Calculated properties

Within r2SCAN+rVV10 with HSE06 band edges, R-3m CuInO2(01-12) on P63cm GdInO3(10-10) (remark: 4f levels left out) is found to have an Ev(CuInO₂) - Ev(GdInO₃) of 1.72 eV and an Ec(CuInO₂) - Ec(GdInO₃) of -0.133 eV.

Within r2SCAN+rVV10 with HSE06 band edges, the hexagonal MgTe(101̄0)/tetragonal Zr₃GeO₈(001) heterojunction is found to have an Ev(MgTe) - Ev(Zr₃GeO₈) of 3.35 eV and an Ec(MgTe) - Ec(Zr₃GeO₈) of 0.747 eV.

rhombohedral Sc₂MoAl₃ intermetallic (#166) was studied in DFT-r2SCAN, where its r2SCAN work of adhesion to Cu(001) equals 2.96 J/m^2.

Within r2SCAN+rVV10 with HSE06 band edges, P4/nmm SrHBr(001) on P63/mmc MoS2(0001) is found to have an Ev(SrHBr) - Ev(MoS₂) of -1.21 eV and an Ec(SrHBr) - Ec(MoS₂) of 2.12 eV.

cubic AlAs(111)A with a tetragonal CdAs₂(100) overlayer was studied in r2SCAN+rVV10, where its work of interfacial separation equals 0.894 J/m^2, its shortest nearest-neighbor distance across the interface equals 2.42 Å and its potential step due to the interface dipole equals -0.865 eV.

Within DFT-r2SCAN, cubic VC is found to have a formation energy from the elements of -0.53 eV atom⁻¹. Experimentally, it has a formation enthalpy of -100 kJ/mol, or -0.53 eV/atom (fcc metal sublattice, 298 K).

Within r2SCAN+rVV10, orthorhombic KO(111) with a face-centered cubic Au(100) overlayer, fit 3 is found to have a shortest nearest-neighbor distance across the interface of 3.09 Å and a potential step due to the interface dipole of 3.10 eV.

orthorhombic Sr₂YO₃ (strontium yttrium oxide) (#71) was studied in DFT-r2SCAN, where its formation energy from the elements equals -2.96 eV atom⁻¹.